Simulation summary

LaP5 (P21/m) | r2SCAN meta-GGA | conduction-band effective mass at 26° from the normal to the (001) plane 0.47 m_e | effective electron mass in the b direction 1.0 m_e | electron mass 26° off the a-axis 1.2 m_e